Relaxed structures from a DFT study of interstitial H near the interface of HfO2 on GaN(0001)

They can include metastable forms and reference structures, such as a clean host or a free molecule. Learned potentials proposed many of the starting structures, and made any amorphous part.

A periodic cell (Ga75H5Hf36N75O73, charge +1), relaxed in HSE06:
264
Lattice="11.4785 0 0 -0.4415 11.47 0 0.3635 -0.1144 23.3649" pbc="T T T"
N 6.706 0.434 0.081
N 8.942 2.614 0.107
N 5.765 3.418 0.077
N 2.557 4.005 0.113
N 4.881 6.414 0.117
N 1.818 7.048 0.123
N 10.235 7.879 0.098
N 0.965 10.278 0.142
N 0.559 1.608 0.206
N 10.959 4.731 0.161
N 6.951 8.634 0.169
N 7.99 5.653 0.285
N 4.035 9.457 0.266
N 9.299 10.938 0.316
N 3.636 1.028 0.383
Ga 4.356 4.591 0.723
Ga 0.535 8.444 0.714
Ga 8.801 9.086 0.705
Ga 8.472 0.866 0.803
Ga 10.721 2.928 0.846
Ga 7.536 3.804 0.792
Ga 1.242 5.283 0.79
Ga 9.817 6.114 0.834
Ga 5.835 10.106 0.797
Ga 5.374 1.665 0.856
Ga 2.217 2.254 0.92
Ga 3.519 7.603 0.866
Ga 2.668 10.727 0.915
Ga 6.614 6.861 0.976
Ga -0.38 11.413 0.993
N 4.424 4.6 2.719
N 0.491 8.416 2.71
N 8.851 9.151 2.705
N 5.785 9.988 2.745
N 8.443 0.777 2.756
N 5.357 1.565 2.791
N 2.246 2.287 2.848
N 10.659 3.021 2.805
N 7.556 3.833 2.758
N 1.339 5.344 2.756
N 9.758 6.118 2.783
N 3.562 7.656 2.787
N 2.693 10.707 2.833
N 6.644 6.875 2.86
N 11.074 11.434 2.888
Ga 6.681 0.287 3.415
Ga 3.594 1.03 3.44
Ga 8.881 2.552 3.418
Ga 5.778 3.358 3.397
Ga 2.675 4.09 3.411
Ga 11.07 4.822 3.417
Ga 8.005 5.603 3.438
Ga 4.862 6.358 3.43
Ga 1.778 7.128 3.396
Ga 10.198 7.911 3.381
Ga 7.103 8.69 3.406
Ga 4.034 9.438 3.422
Ga 9.281 10.926 3.415
Ga 0.483 1.766 3.477
Ga 0.934 10.157 3.458
N 5.789 3.326 5.348
N 10.197 7.902 5.348
N 6.681 0.25 5.356
N 3.588 1.013 5.375
N 0.482 1.775 5.411
N 8.882 2.541 5.376
N 2.69 4.084 5.365
N 11.077 4.834 5.377
N 7.995 5.609 5.382
N 4.89 6.372 5.37
N 1.799 7.13 5.356
N 7.11 8.668 5.356
N 4.03 9.42 5.364
N 0.931 10.174 5.396
N 9.305 10.939 5.364
Ga 11.513 -0.017 6.006
Ga 8.442 0.751 6.01
Ga 5.362 1.529 5.975
Ga 2.258 2.29 5.992
Ga 10.643 3.058 6.035
Ga 7.558 3.82 5.998
Ga 4.46 4.588 5.993
Ga 1.361 5.35 6.009
Ga 9.764 6.121 6.01
Ga 6.661 6.888 6.003
Ga 3.563 7.642 6.004
Ga 0.475 8.392 6.02
Ga 8.873 9.163 6.02
Ga 5.793 9.937 6.005
Ga 2.705 10.694 6.002
N 5.374 1.506 7.909
N 2.268 2.281 7.932
N 7.572 3.809 7.946
N 4.478 4.582 7.933
N 5.79 9.922 7.948
N 2.706 10.689 7.945
N 11.522 -0.006 7.952
N 8.452 0.734 7.961
N 10.658 3.057 8.004
N 1.368 5.345 7.973
N 9.764 6.113 7.97
N 6.662 6.886 7.961
N 3.566 7.636 7.96
N 0.474 8.392 7.974
N 8.877 9.165 7.973
Ga 3.61 1.014 8.538
Ga 5.795 3.284 8.535
Ga 2.716 4.061 8.544
Ga 6.678 0.227 8.582
Ga 0.52 1.762 8.593
Ga 8.88 2.515 8.577
Ga 11.082 4.856 8.633
Ga 7.989 5.606 8.577
Ga 4.894 6.365 8.591
Ga 1.806 7.13 8.605
Ga 10.182 7.892 8.639
Ga 7.113 8.67 8.63
Ga 4.031 9.419 8.591
Ga 0.928 10.193 8.56
Ga 9.339 10.936 8.631
N 6.689 0.205 10.525
N 3.638 1.018 10.463
N 8.886 2.489 10.549
N 5.807 3.258 10.46
N 2.755 4.044 10.479
N 7.971 5.593 10.526
N 4.019 9.421 10.544
N 0.928 10.204 10.493
N 0.558 1.771 10.566
N 11.096 4.86 10.641
N 4.871 6.359 10.556
N 1.789 7.122 10.587
N 10.179 7.888 10.594
N 7.105 8.678 10.583
N 9.371 10.938 10.592
Ga 7.542 3.79 11.043
Ga 8.435 0.672 11.145
Ga 2.362 2.276 11.121
Ga 10.667 3.033 11.067
Ga 4.517 4.532 11.112
Ga 1.457 5.284 11.126
Ga 6.66 6.894 11.139
Ga 0.46 8.454 11.109
Ga 2.699 10.726 11.072
Ga 11.57 -0.015 11.241
Ga 5.391 1.495 11.166
Ga 3.557 7.66 11.179
Ga 9.698 6.126 11.278
Ga 8.869 9.164 11.331
Ga 5.761 9.942 11.255
O 10.598 2.785 12.918
O 7.51 3.675 12.914
O 4.789 4.21 12.939
O 2.049 5.267 12.942
H 8.846 9.254 12.887
O 2.505 11.034 12.857
O 5.381 1.258 12.971
O 2.497 2.404 13.019
O 6.401 6.869 12.983
O 0.638 8.626 12.981
O 0.335 0.086 13.114
O 8.315 0.6 13.064
O 9.278 6.235 13.054
O 3.395 7.854 13.069
O 5.636 9.915 13.116
Hf 8.808 2.459 13.877
Hf 1.543 7.049 13.881
Hf 0.7 1.928 13.975
Hf 6.423 5.074 14.087
Hf 3.928 0.806 14.171
Hf 5.141 8.016 14.169
Hf 3.328 4.329 14.32
Hf 1.226 10.203 14.308
O 4.7 6.009 14.619
Hf 6.871 11.079 14.572
O 11.454 5.983 14.684
O 8.99 4.077 15.041
Hf 9.44 6.168 14.983
O 6.812 9.001 14.954
O 1.888 0.806 15.143
O 1.48 3.404 15.211
O 3.079 10.433 15.159
O 10.462 1.829 15.364
O 3.985 2.512 15.449
O 2.419 5.92 15.418
O 7.722 1.679 15.458
O 7.445 6.266 15.541
O 1.427 8.29 15.464
O 5.571 0.342 15.56
O 6.034 4.065 15.792
O 11.319 10.171 15.766
O 8.534 10.732 15.861
O 4.29 8.339 16.104
O 9.715 7.934 16.197
Hf 0.713 4.958 16.32
Hf 7.858 8.854 16.611
Hf 10.72 0.175 16.667
Hf 6.039 2.186 16.695
O 10.009 5.26 16.831
Hf 4.183 10.338 16.848
Hf 9.407 3.135 16.878
Hf 2.549 2.199 17.031
Hf 3.022 7.069 17.026
Hf 0.026 8.579 17.104
O 6.225 10.086 17.157
O 2.471 4.355 17.337
O 4.686 5.848 17.35
Hf 6.713 5.417 17.403
O 0.853 1.226 17.542
O 0.758 6.595 17.526
O 7.572 3.398 17.555
O 3.543 0.473 17.71
O 11.386 3.651 17.657
O 2.137 8.869 17.849
O 6.997 7.453 17.855
O 9.824 1.435 18.026
O 4.419 2.758 18.112
O 10.699 10.176 18.171
O 6.148 0.875 18.36
O 8.266 9.543 18.63
Hf 3.862 4.655 18.801
Hf 10.416 5.553 18.849
O 8.444 5.708 18.795
O 4.424 9.896 18.881
O 3.132 6.7 19.142
O 10.353 7.592 19.126
Hf 6.43 10.505 19.145
Hf 11.539 2.253 19.197
O 5.896 4.748 19.227
O 2.095 2.813 19.336
Hf 4.373 0.991 19.612
Hf 8.058 7.548 19.612
O 10.08 3.689 19.667
Hf 2.886 8.892 19.717
Hf 9.706 10.435 19.93
O 11.432 0.542 20.308
O 6.503 8.8 20.339
O 8.41 0.098 20.413
O 2.392 10.674 20.407
O 5.569 2.395 20.707
O 5.776 -0.046 20.761
O 1.355 5.131 20.842
O 1.383 7.875 20.83
O 3.927 4.663 20.947
O 9.072 8.723 21.006
Hf 6.186 4.271 21.128
O 10.074 5.871 21.072
O 6.984 6.347 21.134
O 4.058 7.994 21.231
O 11.211 9.831 21.228
O 2.953 1.459 21.295
O 11.679 2.827 21.309
O 7.956 3.314 21.267
Hf 10.865 7.795 21.304
Hf 2.142 3.33 21.426
Hf 2.686 6.42 21.41
Hf 7.147 1.256 21.473
Hf 1.453 -0.065 21.615
Hf 10.012 3.902 21.691
Hf 5.961 7.827 21.949
H 4.162 9.443 22.643
H 3.919 0.99 22.729
H 8.259 5.756 22.655
H 9.761 10.845 22.671

A periodic cell (Ga75H5Hf36N75O73, net moment 1 μB), relaxed in HSE06:
264
Lattice="11.4785 0 0 -0.4415 11.47 0 0.3635 -0.1144 23.3649" pbc="T T T"
N 6.729 0.437 0.089
N 8.992 2.648 0.057
N 5.819 3.374 0.093
N 1.863 7.069 0.143
N 10.251 7.911 0.099
N 1.001 10.278 0.106
N 0.583 1.609 0.19
N 2.639 3.948 0.193
N 4.924 6.4 0.158
N 7.006 8.65 0.213
N 4.187 9.368 0.226
N 11.083 4.818 0.296
N 8.04 5.655 0.273
N 9.342 10.956 0.323
N 3.695 0.98 0.394
Ga 4.426 4.572 0.737
Ga 0.581 8.444 0.7
Ga 8.813 9.116 0.731
Ga 8.495 0.877 0.763
Ga 10.765 2.913 0.794
Ga 7.57 3.808 0.787
Ga 5.855 10.092 0.848
Ga 2.813 10.607 0.77
Ga 5.411 1.64 0.898
Ga 2.277 2.203 0.918
Ga 1.458 5.321 0.857
Ga 9.824 6.188 0.856
Ga 3.57 7.632 0.888
Ga 6.646 6.883 0.959
Ga -0.326 11.407 0.995
N 8.492 0.794 2.739
N 4.481 4.591 2.743
N 0.531 8.414 2.712
N 8.9 9.16 2.729
N 5.401 1.559 2.825
N 10.705 3.042 2.763
N 7.604 3.837 2.756
N 1.409 5.345 2.808
N 9.803 6.125 2.789
N 3.604 7.642 2.826
N 5.849 9.998 2.806
N 2.746 10.681 2.767
N 2.288 2.267 2.858
N 6.694 6.876 2.863
N -0.358 11.438 2.888
Ga 6.738 0.294 3.431
Ga 3.628 0.99 3.419
Ga 8.933 2.562 3.405
Ga 5.826 3.353 3.408
Ga 2.736 4.067 3.423
Ga 11.124 4.83 3.416
Ga 8.043 5.608 3.44
Ga 4.912 6.355 3.436
Ga 1.827 7.139 3.419
Ga 10.246 7.925 3.392
Ga 7.15 8.687 3.42
Ga 4.079 9.437 3.408
Ga 0.999 10.16 3.431
Ga 9.325 10.939 3.411
Ga 0.522 1.774 3.465
N 6.725 0.26 5.375
N 3.622 1.006 5.371
N 0.51 1.784 5.405
N 8.923 2.549 5.37
N 5.829 3.329 5.362
N 2.729 4.081 5.381
N 11.112 4.839 5.378
N 8.034 5.612 5.388
N 4.93 6.374 5.385
N 1.832 7.137 5.38
N 10.233 7.907 5.361
N 7.15 8.668 5.376
N 4.066 9.425 5.369
N 0.969 10.18 5.386
N 9.341 10.947 5.366
Ga 11.55 -0.012 5.998
Ga 8.483 0.761 6.015
Ga 5.392 1.531 5.974
Ga 2.292 2.285 5.986
Ga 10.677 3.065 6.038
Ga 7.597 3.824 6.001
Ga 4.497 4.592 6
Ga 1.398 5.352 6.012
Ga 9.8 6.126 6.016
Ga 6.697 6.89 6.013
Ga 3.603 7.649 6.006
Ga 0.51 8.403 6.025
Ga 8.908 9.172 6.026
Ga 5.827 9.942 6.002
Ga 2.739 10.692 6.001
N 5.397 1.515 7.914
N 2.289 2.287 7.932
N 4.501 4.59 7.943
N 2.727 10.693 7.948
N 11.547 0.002 7.952
N 8.481 0.745 7.968
N 10.681 3.068 8.011
N 7.599 3.818 7.952
N 1.391 5.352 7.981
N 9.789 6.122 7.98
N 6.689 6.892 7.975
N 3.591 7.644 7.967
N 0.496 8.401 7.982
N 8.905 9.175 7.984
N 5.815 9.931 7.952
Ga 3.63 1.019 8.534
Ga 5.82 3.294 8.538
Ga 2.738 4.066 8.548
Ga 6.704 0.236 8.582
Ga 0.541 1.769 8.596
Ga 8.902 2.524 8.587
Ga 11.105 4.866 8.645
Ga 8.015 5.613 8.589
Ga 4.917 6.374 8.598
Ga 1.83 7.139 8.608
Ga 7.137 8.681 8.633
Ga 4.056 9.427 8.594
Ga 0.95 10.201 8.565
Ga 9.364 10.948 8.64
Ga 10.206 7.9 8.651
N 6.707 0.22 10.526
N 3.647 1.026 10.456
N 5.821 3.276 10.464
N 2.765 4.054 10.486
N 7.985 5.604 10.54
N 4.035 9.433 10.548
N 0.939 10.211 10.499
N 0.567 1.781 10.57
N 8.895 2.502 10.556
N 4.881 6.372 10.563
N 1.801 7.134 10.59
N 10.192 7.896 10.611
N 7.121 8.694 10.585
N 9.382 10.954 10.604
N 11.108 4.874 10.656
Ga 5.401 1.509 11.15
Ga 2.372 2.282 11.123
Ga 10.675 3.045 11.075
Ga 7.554 3.802 11.063
Ga 4.526 4.545 11.12
Ga 1.471 5.298 11.138
Ga 6.671 6.911 11.14
Ga 0.474 8.464 11.126
Ga 2.712 10.735 11.073
Ga 8.447 0.689 11.169
Ga 3.566 7.674 11.19
Ga 11.584 -0.005 11.251
Ga 9.705 6.138 11.309
Ga 8.883 9.178 11.34
Ga 5.777 9.958 11.259
O 5.367 1.292 12.949
O 10.584 2.801 12.922
O 7.514 3.7 12.934
O 4.779 4.239 12.948
H 8.854 9.269 12.895
O 2.494 11.044 12.854
O 2.495 2.394 13.015
O 2.051 5.292 12.956
O 6.402 6.909 12.98
O 0.633 8.637 13.003
O 0.331 0.09 13.123
O 8.301 0.629 13.091
O 9.265 6.245 13.085
O 3.38 7.889 13.072
O 5.645 9.941 13.118
Hf 8.809 2.482 13.921
Hf 1.526 7.056 13.908
Hf 0.683 1.949 13.979
Hf 3.913 0.85 14.142
Hf 6.413 5.114 14.08
Hf 5.135 8.059 14.162
Hf 1.229 10.224 14.327
Hf 3.332 4.363 14.354
O 4.682 6.065 14.602
Hf 6.872 11.1 14.61
O 11.429 6.019 14.716
Hf 9.412 6.185 15.024
O 6.804 9.022 14.974
O 1.868 0.825 15.147
O 8.991 4.095 15.08
O 3.085 10.48 15.149
O 1.453 3.447 15.162
O 10.453 1.83 15.359
O 3.957 2.543 15.434
O 5.567 0.416 15.523
O 7.748 1.722 15.528
O 2.399 5.927 15.458
O 1.464 8.302 15.493
O 7.413 6.29 15.555
O 5.987 4.105 15.763
O 11.318 10.166 15.79
O 8.531 10.735 15.849
O 4.293 8.421 16.091
O 9.666 7.947 16.235
Hf 0.681 4.959 16.346
Hf 10.688 0.181 16.657
Hf 5.972 2.24 16.71
Hf 7.822 8.881 16.655
Hf 4.204 10.436 16.836
Hf 9.334 3.132 16.943
O 9.952 5.26 16.885
Hf 2.511 2.185 17.012
Hf 2.989 7.206 16.981
O 6.233 10.19 17.133
Hf -0.011 8.612 17.16
O 4.573 5.853 17.289
O 2.384 4.281 17.352
Hf 6.597 5.461 17.409
O 0.816 1.183 17.533
O 0.656 6.607 17.544
O 7.488 3.462 17.583
O 11.373 3.586 17.6
O 3.532 0.51 17.659
O 6.904 7.494 17.872
O 1.989 8.919 17.891
O 9.798 1.409 18.043
O 4.404 2.861 18.08
O 10.604 10.2 18.198
O 6.034 0.905 18.335
O 8.163 9.595 18.673
Hf 3.686 4.767 18.821
O 4.389 9.802 18.807
Hf 10.356 5.626 18.856
O 8.381 5.775 18.886
O 3.155 6.862 19.041
Hf 11.572 2.247 19.165
O 5.791 4.883 19.225
O 10.266 7.623 19.181
Hf 6.322 10.572 19.171
O 2.229 2.446 19.293
O 9.972 3.638 19.54
Hf 4.209 1.204 19.597
Hf 7.889 7.613 19.683
Hf 2.845 8.941 19.725
Hf 9.603 10.522 19.948
O 1.799 4.945 20.062
O 2.309 10.756 20.332
O 8.281 0.173 20.422
O 11.314 0.658 20.411
O 6.381 8.894 20.417
O 5.624 0.051 20.724
O 5.459 2.512 20.688
O 1.243 7.803 20.777
O 4 4.732 21.046
O 8.983 8.801 21.016
Hf 6.093 4.439 21.103
O 10.232 5.782 21.118
O 7.857 3.33 21.205
O 6.903 6.458 21.188
O 3.93 7.928 21.218
O 11.162 9.883 21.187
O 0.229 3.087 21.269
Hf 2.56 6.405 21.32
Hf 10.769 7.878 21.299
O 2.924 1.495 21.433
Hf 2.223 3.423 21.423
Hf 6.976 1.314 21.481
Hf 9.817 3.823 21.52
Hf 1.439 -0.018 21.629
Hf 5.755 8.012 22.068
H 3.983 0.982 22.744
H 0.227 4.88 22.685
H 8.273 5.788 22.655
H 9.818 10.83 22.68

A periodic cell (Ga75H5Hf36N75O73, charge -1), relaxed in HSE06:
264
Lattice="11.4785 0 0 -0.4415 11.47 0 0.3635 -0.1144 23.3649" pbc="T T T"
N 6.71 0.434 0.1
N 8.955 2.609 0.108
N 5.766 3.379 0.114
N 2.556 3.973 0.14
N 10.234 7.892 0.103
N 0.994 10.255 0.119
N 0.553 1.587 0.202
N 10.973 4.721 0.176
N 4.906 6.407 0.174
N 1.864 7.05 0.164
N 6.988 8.65 0.212
N 8.006 5.644 0.283
N 4.163 9.36 0.252
N 9.32 10.935 0.341
N 3.665 0.979 0.415
Ga 4.367 4.591 0.72
Ga 0.547 8.418 0.7
Ga 8.812 9.081 0.716
Ga 8.477 0.854 0.791
Ga 10.737 2.919 0.841
Ga 7.538 3.798 0.785
Ga 1.26 5.292 0.789
Ga 9.838 6.125 0.816
Ga 2.79 10.598 0.791
Ga 5.388 1.636 0.897
Ga 2.229 2.2 0.912
Ga 3.549 7.609 0.913
Ga 5.842 10.088 0.855
Ga 6.635 6.879 0.955
Ga -0.345 11.385 0.994
N 4.44 4.585 2.734
N 0.51 8.4 2.718
N 8.878 9.146 2.733
N 8.466 0.772 2.764
N 5.378 1.549 2.83
N 10.676 3.009 2.81
N 7.573 3.824 2.765
N 1.356 5.329 2.767
N 9.777 6.111 2.784
N 3.579 7.632 2.846
N 5.826 9.986 2.815
N 2.724 10.673 2.784
N 2.262 2.264 2.851
N 6.67 6.867 2.865
N -0.377 11.419 2.895
Ga 6.712 0.282 3.44
Ga 3.605 0.987 3.417
Ga 8.898 2.545 3.415
Ga 5.793 3.348 3.4
Ga 2.692 4.07 3.403
Ga 11.084 4.813 3.409
Ga 8.023 5.598 3.431
Ga 4.891 6.344 3.432
Ga 1.795 7.114 3.403
Ga 10.22 7.904 3.381
Ga 7.131 8.675 3.419
Ga 4.058 9.427 3.415
Ga 0.976 10.143 3.434
Ga 9.305 10.919 3.415
Ga 0.5 1.752 3.473
N 6.703 0.248 5.384
N 3.601 0.998 5.371
N 0.494 1.767 5.415
N 8.897 2.535 5.383
N 5.805 3.32 5.36
N 2.703 4.074 5.369
N 11.09 4.826 5.381
N 8.013 5.601 5.388
N 4.912 6.363 5.385
N 1.81 7.12 5.373
N 10.214 7.894 5.361
N 7.131 8.658 5.38
N 4.047 9.415 5.376
N 0.95 10.166 5.392
N 9.323 10.935 5.375
Ga 11.532 -0.027 6.004
Ga 8.463 0.747 6.021
Ga 5.372 1.522 5.974
Ga 2.273 2.278 5.983
Ga 10.657 3.051 6.036
Ga 7.574 3.814 5.999
Ga 4.473 4.582 5.992
Ga 1.374 5.34 6.01
Ga 9.78 6.114 6.012
Ga 6.68 6.879 6.01
Ga 3.58 7.637 5.999
Ga 0.491 8.388 6.02
Ga 8.892 9.158 6.027
Ga 5.809 9.93 6.007
Ga 2.72 10.682 6.001
N 5.383 1.504 7.916
N 2.274 2.279 7.929
N 4.486 4.581 7.936
N 2.713 10.684 7.949
N 11.532 -0.009 7.958
N 8.466 0.733 7.975
N 10.666 3.055 8.012
N 7.586 3.808 7.953
N 1.377 5.341 7.979
N 9.775 6.111 7.979
N 6.677 6.883 7.974
N 3.577 7.636 7.964
N 0.483 8.391 7.98
N 8.892 9.166 7.988
N 5.802 9.921 7.957
Ga 3.614 1.011 8.532
Ga 5.807 3.287 8.533
Ga 2.725 4.056 8.545
Ga 6.69 0.225 8.59
Ga 0.529 1.759 8.598
Ga 8.889 2.513 8.592
Ga 11.091 4.854 8.642
Ga 8.003 5.603 8.589
Ga 4.904 6.365 8.592
Ga 1.817 7.129 8.606
Ga 10.194 7.889 8.649
Ga 7.124 8.672 8.637
Ga 4.043 9.419 8.596
Ga 0.937 10.19 8.567
Ga 9.35 10.938 8.649
N 6.698 0.211 10.535
N 3.633 1.02 10.452
N 5.815 3.27 10.457
N 2.761 4.045 10.48
N 7.98 5.593 10.539
N 0.93 10.204 10.5
N 0.561 1.771 10.571
N 8.887 2.489 10.563
N 4.878 6.366 10.556
N 1.796 7.125 10.585
N 10.186 7.886 10.607
N 7.113 8.689 10.588
N 4.029 9.428 10.55
N 9.373 10.947 10.614
N 11.1 4.861 10.653
Ga 5.387 1.506 11.141
Ga 2.363 2.277 11.13
Ga 10.669 3.032 11.08
Ga 7.547 3.791 11.066
Ga 4.523 4.54 11.115
Ga 1.465 5.288 11.13
Ga 6.667 6.903 11.137
Ga 0.467 8.456 11.124
Ga 2.703 10.729 11.077
Ga 8.434 0.677 11.191
Ga 3.563 7.665 11.188
Ga 11.578 -0.013 11.264
Ga 9.701 6.128 11.309
Ga 8.877 9.166 11.343
Ga 5.769 9.952 11.277
O 5.338 1.316 12.934
O 10.589 2.786 12.926
O 7.521 3.686 12.936
O 4.798 4.247 12.936
O 2.052 5.275 12.936
H 8.862 9.248 12.896
O 2.49 11.052 12.851
O 2.487 2.412 13.021
O 6.426 6.906 12.976
O 0.636 8.628 12.992
O 0.327 0.087 13.131
O 8.292 0.618 13.118
O 9.277 6.236 13.084
O 3.4 7.869 13.064
O 5.645 9.933 13.135
Hf 8.817 2.475 13.923
Hf 1.538 7.046 13.897
Hf 0.686 1.939 14.006
Hf 6.434 5.119 14.085
Hf 3.916 0.853 14.15
Hf 5.16 8.063 14.162
Hf 3.336 4.35 14.329
Hf 1.244 10.207 14.338
O 4.714 6.057 14.602
O 11.451 6.008 14.712
Hf 6.91 11.084 14.688
Hf 9.439 6.194 15.029
O 6.861 9.003 14.967
O 1.885 0.812 15.144
O 9.019 4.096 15.073
O 3.109 10.475 15.128
O 1.462 3.431 15.207
O 10.473 1.82 15.372
O 3.966 2.561 15.434
O 2.431 5.893 15.421
O 1.511 8.307 15.446
O 5.578 0.437 15.517
O 7.788 1.721 15.56
O 7.441 6.297 15.569
O 6.026 4.1 15.762
O -0.104 10.161 15.837
O 8.59 10.722 15.872
O 4.342 8.414 16.071
O 9.709 7.956 16.24
Hf 0.698 4.966 16.37
Hf 10.737 0.169 16.697
Hf 5.988 2.252 16.72
Hf 7.854 8.849 16.669
Hf 4.223 10.415 16.811
Hf 9.35 3.113 16.92
O 9.992 5.302 16.876
Hf 2.546 2.217 17.041
Hf 3.008 7.175 16.962
O 6.285 10.246 17.072
Hf 0.04 8.581 17.209
O 4.583 5.829 17.294
O 2.377 4.297 17.415
Hf 6.598 5.468 17.418
O 0.867 6.66 17.432
O 0.844 1.23 17.543
O 3.601 0.535 17.644
O 7.524 3.476 17.585
O 11.33 3.637 17.675
O 2.122 8.98 17.812
O 6.87 7.518 17.88
O 9.818 1.422 18.049
O 4.439 2.882 18.085
O 10.639 10.19 18.232
O 6.122 0.959 18.356
O 8.18 9.578 18.677
O 8.326 5.797 18.841
O 4.485 9.882 18.787
Hf 3.703 4.795 18.884
Hf 10.258 5.548 18.905
O 3.174 6.861 19.037
O 10.536 7.556 19.098
Hf 11.571 2.257 19.214
O 5.799 4.892 19.25
Hf 6.386 10.62 19.153
O 2.277 2.469 19.312
Hf 4.278 1.202 19.59
O 10.015 3.623 19.682
Hf 7.815 7.606 19.745
Hf 2.932 8.987 19.673
Hf 9.633 10.468 19.98
O 1.78 4.955 20.202
O 2.348 10.788 20.301
O 8.343 0.163 20.448
O 11.366 0.604 20.385
O 6.378 8.933 20.449
O 1.349 8.065 20.631
O 5.692 0.077 20.721
O 5.516 2.517 20.691
O 9.045 8.688 20.942
Hf 6.12 4.433 21.138
O 3.994 4.723 21.085
O 9.972 5.834 21.051
O 6.833 6.48 21.201
O 3.903 7.953 21.212
O 0.309 3.008 21.263
O 7.903 3.383 21.305
Hf 2.414 6.521 21.33
Hf 10.908 7.779 21.258
O 11.135 9.864 21.275
O 2.977 1.477 21.432
Hf 2.28 3.339 21.439
Hf 7.053 1.348 21.498
Hf 1.448 -0.076 21.618
Hf 9.971 3.892 21.696
H 0.61 6.336 21.887
Hf 5.704 8.03 22.089
H 8.268 5.761 22.658
H 9.806 10.821 22.699
H 3.973 0.967 22.763
